Calculated properties

rhombohedral MgLaAg$_{2}$ (R-3m, #166) by MACE-MPA-0 (machine-learned potential) -> volume 24.6 Å³ per atom
monoclinic Nb$_{2}$Re$_{3}$ (C2/m, #12) by mBEEF -> volume 15.4 Å³ per atom
rhombohedral ordered CdS$_{0.2}$Te$_{0.8}$ (R3m, #160), under uniaxial strain of +0.8% in the [1-100] direction by Stillinger-Weber (force field) -> volume 32.1 Å³ per atom
monoclinic HgPSeS$_{2}$ (C2/m, #12) by PET-OMAD-S+D3(BJ) (machine-learned potential) -> volume 21.7 Å³ per atom
orthorhombic BaSeCl (Immm, #71) by r2SCAN meta-GGA -> volume 34.2 Å³ per atom
CrMn2Ni (Fm-3m) by MACE-MPA-0 (machine-learned potential) -> volume 12.1 Å³ per atom
orthorhombic AuAg$_{3}$ (Fmmm, #69) by HSE06 hybrid DFT -> volume 17.6 Å³ per atom
trigonal InGa$_{3}$P$_{3}$Sb (P3m1, #156), (11-20) plane strained biaxially by -1.6% by r2SCAN meta-GGA -> volume 23.2 Å³ per atom
cubic LiZrPtGa (F-43m, #216), (001) plane strained biaxially by +3% by PET-MAD-S 1.6 (machine-learned potential) -> volume 16.1 Å³ per atom
hexagonal SrPdMg (P-6m2, #187) by DFT (PBEsol) -> volume 25.9 Å³ per atom
tetragonal OsGaTl (I4mm, #107) by r2SCAN+rVV10 -> volume 17.5 Å³ per atom
cubic PdRhIn$_{2}$ (Fm-3m, #225) by DFT (PBEsol) -> volume 16.7 Å³ per atom